When Ti₂HfBa₃O₉ [Pmm2] (+1.6% equibiaxial strain in (001)) is calculated with r²SCAN, the average of the two in-plane principal stresses (tension taken as positive) is 5.157 GPa.
We ran PBE on CoNiO2 [P2/m] (-1% biaxial strain in the (010) plane) and found that its average of the two in-plane principal stresses (tension taken as positive) is -2.782 GPa.
We ran LDA on In₂SbBi [P4mm] (+2.4% biaxial strain in (110), no Poisson relaxation) and found that its average of the two in-plane principal stresses (tension taken as positive) is 1.873 GPa.
When zinc(II) sulfide (ZnS) [P3m1] (-3.6% equibiaxial strain in (0001)) is calculated with r²SCAN, the average of the two in-plane principal stresses (tension taken as positive) is -6.394 GPa.
We ran PBEsol on LaRh3Ga2 [P6/mmm] (+2% biaxial strain in the (0001) plane) and found that its average of the two in-plane principal stresses (tension taken as positive) is 3.698 GPa.
When Rh₄CuZnO₈ [F4̄3m] (-3.6% biaxial strain in (111), no Poisson relaxation) is calculated with PBE (remark: doubtful), the average of the two in-plane principal stresses (tension taken as positive) is -15.59 GPa.
We ran PBE on PbB2GeO6 [R-3] (-1.5% biaxial strain in the (0001) plane, other dimensions held) and found that its average of the two in-plane principal stresses (tension taken as positive) is -5.710 GPa.
We ran PBE on MoW₂O₉ [P3̄m1] (+3% equibiaxial strain in (0001)) and found that its average of the two in-plane principal stresses (tension taken as positive) is 8.274 GPa.
We ran PBE on Sn₈AuSb [C222] (+4.5% equibiaxial strain in (100)) and found that its average of the two in-plane principal stresses (tension taken as positive) is 2.243 GPa.
When Hf4Co7Ge6 [Im-3m] (+1.5% biaxial strain in the (110) plane) is calculated with PBE (remark: doubtful), the average of the two in-plane principal stresses (tension taken as positive) is 5.164 GPa.
We ran PBE on Sc4InN5 [R-3m] (-3% biaxial strain in the (0001) plane) and found that its average of the two in-plane principal stresses (tension taken as positive) is -15.09 GPa.
When Sn₄AuIn₄Cu [C2] (+0.75% equibiaxial strain in (001)) is calculated with PBEsol, the average of the two in-plane principal stresses (tension taken as positive) is 0.692 GPa.
We ran PBE on NbTaY₂O₈ [C2] (+2.25% biaxial strain in (010), no Poisson relaxation) and found that its average of the two in-plane principal stresses (tension taken as positive) is 7.580 GPa.
When YSc4GaN6 [Cmmm] (-1.6% biaxial strain in the (010) plane) is calculated with r²SCAN, the average of the two in-plane principal stresses (tension taken as positive) is -7.033 GPa.
When silicon dioxide (SiO₂) [P6₂22] (-3% equibiaxial strain in (0001)) is calculated with PBEsol, the average of the two in-plane principal stresses (tension taken as positive) is -4.169 GPa.
We ran r²SCAN on cubic indium digermanate (+3.6% equibiaxial strain in (001)) and found that its average of the two in-plane principal stresses (tension taken as positive) is 14.59 GPa.